DFT results

Cu(100) with adsorbed AlCl3 and no other surface species or termination layer, not dissociated, surface concentration 0.99E14 cm-2 by r²SCAN+rVV10 -> shortest bond length between an Al atom of the adsorbate and an Cu atom of the surface 2.62 Å, shortest bond length between an Cl atom of the adsorbate and an Cu atom of the surface 2.40 Å, maximum adsorption-induced Al–Cl bond length change 0.163 Å